Simulation summary

Ge2NiY (space group R-3m, No. 166) by r²SCAN+rVV10 (remark: doubtful: it includes the strain energy of another functional's geometry) -> formation energy per atom -0.7 eV atom⁻¹
N2VZn (space group R-3m, No. 166) by r²SCAN -> formation energy per atom -0.5 eV atom⁻¹
Pb2ZnSe3 (space group Cc) by r²SCAN -> formation energy per atom -0.6 eV atom⁻¹
Pd5SbTi (space group P4/mmm, No. 123) by WC -> formation energy per atom -0.5 eV atom⁻¹
MgSc2O (space group R3m) by GGA-PBEsol -> formation energy per atom -1.5 eV atom⁻¹
LiCuSc2Se4 (space group I-42m) by optB88-vdW -> formation energy per atom -1.3 eV atom⁻¹
CuRu2W (space group Cmcm, No. 63) by GGA-PBEsol -> formation energy per atom 0.1 eV atom⁻¹
ScHfIrPd (space group F-43m) by MACE-MPA-0 (machine-learned potential) -> formation energy per atom -0.9 eV atom⁻¹
Cd3S2Se (space group Immm, No. 71) by r²SCAN-L -> formation energy per atom -0.7 eV atom⁻¹
Ca2EuGaZn2 (space group I4/mmm, No. 139) by PET-OMat-S (machine-learned potential) -> formation energy per atom -0.3 eV atom⁻¹
I6Li2Te (space group P-31m, No. 162) by optB88-vdW -> formation energy per atom -1.0 eV atom⁻¹
B2CaGeO6 (space group R-3, No. 148) by GGA-PBEsol -> formation energy per atom -2.5 eV atom⁻¹
CdCuPt2 (space group P4/mmm, No. 123) by r²SCAN -> formation energy per atom -0.3 eV atom⁻¹
MgPdRhZn (space group F-43m, No. 216) by r²SCAN-L -> formation energy per atom -0.6 eV atom⁻¹
MgO3Sn (space group P2_1/m, No. 11) by HSE -> formation energy per atom -2.1 eV atom⁻¹
K4TeSe (space group P4/mmm) by HSE -> formation energy per atom -1.2 eV atom⁻¹